Task: estimate the HSE06 result for S/2H-MoS2 (adatom on a free-standing monolayer, εxx = εyy = +2%) (remark: not checked against measurements).
Answer: neutral formation energy referenced to α-S 1.12 eV, defect formation energy in the neutral charge state, Mo-rich limit 2.56 eV and defect formation energy in the neutral charge state, S-rich limit 1.12 eV

Q: What does r²SCAN-D4//ωB97X-D3(BJ) give for the gas-phase dissociative ionization e⁻ + IrOCl2 → IrOCl + Cl⁺ + 2 e⁻ (remark: not checked against measurements)?
A: The reaction threshold energy from thermochemistry at 0 K is 16.32 eV.

Q: What does scalar-relativistic r²SCAN give for an isolated system of one neutral nickel atom and one neutral yttrium atom (lowest-energy electronic state found)?
A: The energy of the highest occupied orbital at an internuclear distance of 2 Å is -3.41 eV.

Q: What does transition-state theory on RPBE//r²SCAN+rVV10 give for the reaction Cl* + H* → HCl(g) (recombinative desorption) with one atom from each of two neighbouring top atoms that aren't dimerised (GeH-Cl and GeH-H) on otherwise H-covered Si(001)-2×1 (2.36 nm² cell) (remark: r2SCAN+rVV10 missed its lab check on barriers; a higher saddle may lie on the way; a lower path may exist; the surface rearranged as it relaxed)?
A: The log10 k (k in s⁻¹) at 400 °C is 1.4, the log10 k (k in s⁻¹) at 600 °C is 4.0, the log10 k (k in s⁻¹) at 800 °C is 5.7 and the log10 k (k in s⁻¹) at 1000 °C is 6.9.

Task: estimate the PBEsol result for Ni-site Cl at the commensurate NiAl(110)/3C-SiC(111) heterointerface, Si-terminated on the SiC side (Γ = 1/1.16 atoms/nm², 10:14 interface supercell, twisted by 10.9°, SiC lattice strained 1.4% and -0.6%) (remark: not checked against measurements; an idealized interface, with no sites tried inside the SiC).
Answer: solute segregation energy to the energetically preferred site from a substitutional site in bulk NiAl (negative if bound) -2.24 eV

Task: estimate the HSE06 on r²SCAN geometries result for an O atom (bonded to 2 In and 2 Zn; 3.01 Å from the defect) at an O vacancy (charge 0; the missing O was bonded to 2 In and 2 Zn; nearest metals In at 1.4 Å, Zn at 2.1 Å, In at 2.7 Å, Zn at 3.2 Å and Zn at 3.3 Å) in amorphous In-Zn oxide (In:Zn = 1:3) (remark: such values missed their lab check; a learned potential made the glass; includes a lasting rearrangement of the glass).
Answer: ¹⁷O QCC (C_Q) 3.86 MHz

Task: estimate the r2SCAN result for Mo_Zr at the (0001) I2 stacking fault in hexagonal Zr (P63/mmc).
Answer: nearest-neighbour distance of Mo at the site closest to the fault plane 3.064 Å, shortest bond length of Mo in the bulk-like region away from the fault 2.958 Å and relaxation volume far from the fault -9.4 Å^3

Q: What does r2SCAN give for an O atom (bonded to 1 In and 3 Zn; 2.96 Å from the defect) at an O vacancy holding one H (charge +1; as H on metal; the missing O was bonded to 4 In; nearest metals In at 1.9 Å, In at 2.3 Å, In at 2.3 Å, In at 2.4 Å and In at 3.8 Å) in In-Ga-Zn oxide (amorphous, 5:1:6 metal atomic ratio) (remark: such values missed their lab check; a learned potential made the glass)?
A: The ¹⁷O QCC (C_Q) is -2.51 MHz and the quadrupolar asymmetry parameter ηQ is 0.08.